DFT results

Within DFT (r2SCAN), Zn₅Au₃ (Cmmm) is found to have a ⟨V_Bader⟩(Au) of 20.3 Å3 and a ⟨V_Bader⟩(Zn) of 12.3 Å3. Within DFT (r2SCAN), Hg₃Ca (P6₃/mmc) is found to have a ⟨V_Bader⟩(Ca) of 14.3 Å3 and a ⟨V_Bader⟩(Hg) of 28.0 Å3. monoclinic Dy2O3 (C2/m) was studied in DFT (r2SCAN), where its ⟨V_Bader⟩(Dy) equals 13.4 Å3 and its ⟨V_Bader⟩(O) equals 13.8 Å3. La2Ru3RhGe4 (P-4m2) was studied in DFT (r2SCAN), where its ⟨V_Bader⟩(La) equals 21.2 Å3, its ⟨V_Bader⟩(Ru) equals 18.9 Å3, its ⟨V_Bader⟩(Rh) equals 19.2 Å3 and its ⟨V_Bader⟩(Ge) equals 17.4 Å3. La2Cu4AuSi3 (P-4m2) was studied in DFT (r2SCAN), where its ⟨V_Bader⟩(La) equals 20.8 Å3, its ⟨V_Bader⟩(Cu) equals 14.5 Å3, its ⟨V_Bader⟩(Au) equals 21.6 Å3 and its ⟨V_Bader⟩(Si) equals 18.4 Å3. Within DFT (r2SCAN), L21 SnPd₂Yb is found to have a ⟨V_Bader⟩(Yb) of 14.2 Å3, a ⟨V_Bader⟩(Pd) of 20.4 Å3 and a ⟨V_Bader⟩(Sn) of 20.8 Å3. Ca2Rh5ZnAs2 (P4/mbm) was studied in DFT (r2SCAN), where its ⟨V_Bader⟩(Ca) equals 12.0 Å3, its ⟨V_Bader⟩(Rh) equals 19.3 Å3, its ⟨V_Bader⟩(Zn) equals 14.1 Å3 and its ⟨V_Bader⟩(As) equals 15.0 Å3. Within DFT (r2SCAN), ScNiLa₂S₅ (Cmc2₁) is found to have a ⟨V_Bader⟩(La) of 20.2 Å3, a ⟨V_Bader⟩(Ni) of 12.4 Å3, a ⟨V_Bader⟩(Sc) of 10.3 Å3 and a ⟨V_Bader⟩(S) of 25.1 Å3. Within DFT (r2SCAN), Ba2Al3Si (Pmm2) is found to have a ⟨V_Bader⟩(Ba) of 30.1 Å3, a ⟨V_Bader⟩(Al) of 26.2 Å3 and a ⟨V_Bader⟩(Si) of 40.0 Å3. PuMg₂Li₃O₆ (C2/m) was studied in r2SCAN+U, where its ⟨V_Bader⟩(Li) equals 3.2 Å3, its ⟨V_Bader⟩(Mg) equals 4.6 Å3, its ⟨V_Bader⟩(Pu) equals 14.2 Å3 and its ⟨V_Bader⟩(O) equals 14.9 Å3. Ir₆MnTi (P4/mmm) was studied in DFT (r2SCAN), where its ⟨V_Bader⟩(Ti) equals 8.3 Å3, its ⟨V_Bader⟩(Mn) equals 9.0 Å3 and its ⟨V_Bader⟩(Ir) equals 16.0 Å3. Cr₈WTa₃ (P3m1) was studied in DFT (r2SCAN), where its ⟨V_Bader⟩(Ta) equals 14.9 Å3, its ⟨V_Bader⟩(W) equals 18.2 Å3 and its ⟨V_Bader⟩(Cr) equals 12.3 Å3.